First-principles data

crystal	symmetry	system	functional	remark	result
TeS2	C2	-	r²SCAN+rVV10	-	calculated widest gap near the Fermi level 1.321 eV; calculated gap between filled and empty levels 1.321 eV
WPd4Au	Pmmm	-	DFT (PBEsol)	-	formation energy -0.12 eV per atom
Ag$_4$ZnMgSi$_2$S$_8$	Amm2, #38	-	DFT-LDA	-	volume 20.0 Å³ per atom
AgCrTi$_2$ (110) surface	P4/mmm, #123	8.5 Å thick film	r²SCAN+rVV10	-	work function 4.31 eV
Ga$_2$Cu$_3$Sc	P6$_3$/mmc, #194	Mn substitutional on Sc (Mn$_{\mathrm{Sc}}$), 1-in-6 replacement	r²SCAN+rVV10	doubtful: it includes the strain energy of another functional's geometry	substitution energy 1.57 eV
Ag$_3$Au$_2$	-	(0001) film, slab thickness ca. 12 Å, Miller indices {111} referred to the underlying cubic lattice	DFT (PBEsol)	-	density of states within about 0.2 eV of the Fermi level 0.281 states/eV per atom
PtCo$_2$FeN	P4/mmm, #123	-	HISS	-	largest spin moment on one atom 3.229 μB
MgCdTe2	R3m	(11-20) surface, 11.4 Å film	DFT-LDA	-	calculated smallest direct gap 1.759 eV